| Formula | Case | Method | Remark | Result |
|---|---|---|---|---|
| amorphous InGaZnO4 | O atom (bonded to 1 In and 2 Ga; to 2 Ga and 1 Zn without the defect; 2.51 Å from the defect) at an O vacancy (charge 0; the missing O was bonded to 1 In, 1 Ga and 1 Zn; nearest metals Zn at 1.7 Å, Ga at 1.7 Å, In at 2.5 Å, Ga at 2.6 Å and In at 2.9 Å) | r2SCAN | not checked against measurements; a learned potential made the glass; includes a lasting rearrangement of the glass; with the core hole its sign may differ | initial-state oxygen 1s core-electron binding energy minus its mean value in the film without defects 0.60 eV; initial-state O 1s core-level shift (CLS) from the same atom's binding energy in the pristine structure 0.32 eV |
| amorphous In-Ga-Zn oxide (In:Ga:Zn = 4:2:3) | O atom (bonded to 1 In, 2 Ga and 1 Zn; 2.77 Å from the defect) at interstitial H (charge +1; as a hydroxyl; nearest metals In at 2.7 Å, Ga at 2.7 Å, In at 2.8 Å, In at 2.8 Å and Ga at 3.2 Å) | r2SCAN | not checked against measurements; a learned potential made the glass; without the cell's charged background, about 0.2 eV higher per unit of positive charge; with the core hole its sign may differ | initial-state oxygen 1s core-electron binding energy minus its mean value in the film without defects 0.42 eV; initial-state O 1s core-level shift (CLS) from the same atom's binding energy in the pristine structure 0.14 eV |
| amorphous In-Ga-Zn oxide (In:Ga:Zn = 1:3:2) | O atom (neighbours Ga at 1.87 Å (which has 4 O), Ga at 1.88 Å (4 O), Ga at 2.04 Å (5 O)), defect-free, quenched sample 2 | r2SCAN | not checked against measurements; a learned potential made the glass | initial-state oxygen 1s core-electron binding energy minus its mean value in the film without defects 0.54 eV |
| a-Ga-Zn-O (cation ratio Ga:Zn = 1:1) | O atom (bonded to 3 Ga and 1 Zn; to 2 Ga and 1 Zn without the defect; 2.18 Å from the defect) at an O vacancy (charge +2; the missing O was bonded to 2 Ga and 1 Zn; nearest metals Ga at 1.9 Å, Ga at 2.0 Å, Zn at 2.2 Å, Zn at 3.1 Å and Ga at 3.2 Å) | r2SCAN | not checked against measurements; a learned potential made the glass; without the cell's charged background, about 0.2 eV higher per unit of positive charge; with the core hole its sign may differ | initial-state oxygen 1s core-electron binding energy minus its mean value in the film without defects 0.93 eV; initial-state O 1s core-level shift (CLS) from the same atom's binding energy in the pristine structure 0.97 eV |
| amorphous InGaZnO_x (In/Ga/Zn molar ratio 2/1/1) | O atom (bonded to 1 In, 1 Ga and 1 Zn; 2.66 Å from the defect) at an O vacancy holding two H (charge +2; as one H on metal and a hydroxyl; the missing O was bonded to 2 Ga and 1 Zn; nearest metals Ga at 1.8 Å, Ga at 1.9 Å, Zn at 2.1 Å, Ga at 2.5 Å and Ga at 3.7 Å) | r2SCAN | not checked against measurements; a learned potential made the glass; without the cell's charged background, about 0.2 eV higher per unit of positive charge; with the core hole its sign may differ | initial-state oxygen 1s core-electron binding energy minus its mean value in the film without defects 0.56 eV; initial-state O 1s core-level shift (CLS) from the same atom's binding energy in the pristine structure 0.17 eV |
| a-Ga-Zn-O (cation ratio Ga:Zn = 1:5) | O atom (bonded to 2 Ga and 1 Zn; 2.81 Å from the defect) at an O vacancy holding two H (charge 0; as two H on metals; the missing O was bonded to 4 Zn; nearest metals Zn at 1.7 Å, Zn at 1.8 Å, Zn at 2.8 Å, Zn at 2.9 Å and Zn at 3.7 Å) | r2SCAN | not checked against measurements; a learned potential made the glass; with the core hole its sign may differ | initial-state oxygen 1s core-electron binding energy minus its mean value in the film without defects 0.12 eV; initial-state O 1s core-level shift (CLS) from the same atom's binding energy in the pristine structure -0.09 eV |
| amorphous InGaZnO_x (In/Ga/Zn molar ratio 1/4/1) | O atom (bonded to 2 Ga and 1 Zn; 3.02 Å from the defect) at an O vacancy holding one H (charge +1; as H on metal; the missing O was bonded to 3 Ga; nearest metals Ga at 1.8 Å, Ga at 2.3 Å, Ga at 2.8 Å, Ga at 3.0 Å and Ga at 3.1 Å) | r2SCAN | not checked against measurements; a learned potential made the glass; without the cell's charged background, about 0.2 eV higher per unit of positive charge; with the core hole its sign may differ | initial-state oxygen 1s core-electron binding energy minus its mean value in the film without defects -0.37 eV; initial-state O 1s core-level shift (CLS) from the same atom's binding energy in the pristine structure 0.08 eV |
| amorphous In-Zn oxide (In:Zn = 1:5) | O atom (bonded to 1 In and 3 Zn; 3.90 Å from the defect) at an O vacancy (charge +2; the missing O was bonded to 4 Zn; nearest metals Zn at 1.9 Å, Zn at 2.3 Å, Zn at 2.3 Å, Zn at 2.6 Å and Zn at 3.1 Å) | r2SCAN | not checked against measurements; a learned potential made the glass; without the cell's charged background, about 0.2 eV higher per unit of positive charge; with the core hole its sign may differ | initial-state oxygen 1s core-electron binding energy minus its mean value in the film without defects 0.36 eV; initial-state O 1s core-level shift (CLS) from the same atom's binding energy in the pristine structure -0.20 eV |